At the PBE0-D3(BJ)//ωB97X-D3(BJ) level, e⁻ + GaH2(hmds) → GaH2 + hmds⁻ (gas-phase DEA) (hmds: bis(trimethylsilyl)amido) (remark: not checked against measurements) shows a 0 K thermochemical limit for the reaction of 1.53 eV. According to HSE06 on r2SCAN geometries, an O atom (bonded to 2 In and 2 Zn at 1.94 to 2.34 Å) in amorphous In-Zn oxide (In:Zn = 1:2) (defect-free, quenched sample 6) (remark: such values missed their lab check; a learned potential made the glass) has a ¹⁷O quadrupole coupling C_Q (eQV_zz/h) of -2.19 MHz. According to TASK on r2SCAN geometries, heavily Mn-doped ZnO (P6₃mc) at a doping level of 5.9×10²⁰ cm⁻³ (1.39% of Zn replaced) (periodic dopants in the neutral charge state, lattice vectors of the r2SCAN-relaxed undoped host, spin-orbit effects omitted) (remark: not checked against measurements) has a theoretical ε̄_d(maj) − EV of the in-gap Mn d level, majority spin of 0.62 eV, a theoretical bottom edge of the Mn d level (majority spin) in the gap relative to the VBM of 0.60 eV, a theoretical E_top(Mn d, majority spin, in gap) − E_VBM of 0.65 eV, a filling of the majority-spin manganese d level in the gap of 100 % and a Mn site-projected fraction of the majority-channel Mn d-like gap level of 60 %. At the r2SCAN+rVV10 level, a surface O atom (bonded to 2 Hf, and to Ta of the adsorbate; 1.2 Å below the adsorbate-free surface's top heavy atom) beside the adsorbed product of the step O-H* + Ta(NMe2)5 → O-Ta(NMe2)4* + HNMe2 on amorphous HfO2 bearing 6.7 OH groups per square nanometer (θ = 0.84 nm⁻²) (remark: one small patch, and a learned potential made the glass; the product may have lower forms) shows a smallest bonded O–Hf distance of 2.07 Å, a maximum bond distance r_max(O–Hf) of 2.19 Å and a length of the O-Ta bond to the adsorbed species of 2.05 Å. At the r2SCAN ΔSCF level, the (H_i–V_Sc) defect complex in bixbyite scandium(III) oxide (charge 0, on the Sc site with 6 O at 2.08 to 2.16 Å, atom: O with 1 H at 0.98 Å and 3 Sc at 2.15 to 2.24 Å, 1.0 Å from the defect) (remark: such values missed their lab check) shows an O 1s binding energy shift with respect to the pristine bulk of 1.52 eV, an initial-state contribution to the O 1s core-level shift relative to the perfect crystal of 0.75 eV and a final-state contribution to the O 1s core-level shift relative to the perfect crystal of 0.77 eV. At the ωB97X-D3(BJ) level, the reactant complex of the gas-phase abstraction Rh(EtCp)(cod) + OH → Rh(cyclo[C(CHCH3)CHCHCHCH])(cod) + H2O (doublet; cod: 1,5-cyclooctadiene) shows an entropy change from the isolated reactants at 298 K and 1 bar of -135.9 J/(mol K), a Rh–O distance for the extra bond between the two reactants of 2.25 Å, a Mayer bond index of the additional Rh–O bond joining the two reactants of 0.66, a Hirshfeld partial charge summed over the first reactant's atoms of 0.35 e and a total spin population on the atoms of the first reactant of 0.75. According to r2SCAN ΔSCF on r2SCAN+rVV10 geometries, an O atom (bonded to H and Si, and to Si of the surface) of intact adsorbed SiMe3(OH) on bare, unpassivated NiSi(010) (space group No. 62, Pnma setting, b shortest) (θ = 0.89 nm⁻²) (remark: its lab check passed, but had no case like this; the thin slab distorts; the surface is metastable, as it has a lower form) has an O 1s core-level binding energy relative to EF (calibrated against one experimental peak) of 533.46 eV. At the LAK with a full core hole on r2SCAN geometries level, an O atom (neighbours Zn at 1.99 Å (which has 4 O), Zn at 2.02 Å (4 O), Zn at 2.05 Å (4 O), Zn at 2.20 Å (4 O)) in amorphous In-Zn oxide (In:Zn = 1:5) (defect-free, quenched sample 5, 1 eV broadening, energy scale calibrated to ZnO's measured peak) (remark: such values missed their lab check; a learned potential made the glass) shows a rising-edge energy at 0.25 Mb in the O K-edge absorption spectrum of 531.64 eV, an O K-edge XAS centroid (528–548 eV) of 538.06 eV, an O K-edge NEXAFS peak position (1st of 3) of 535.1 eV, a position of the 2nd of 3 oxygen K-edge absorption peaks of 537.4 eV and an oxygen K-edge NEXAFS peak position (3rd peak out of 3) of 544.0 eV.